formula & space group & method & cohesive energy (E$_{coh}$) [eV/atom] \\
\hline
MgCaC$_{4}$ & Cmmm, No. 65 & AFQMC & 5.520 \\
BiSI & P3m1, No. 156 & AFQMC & 2.761 \\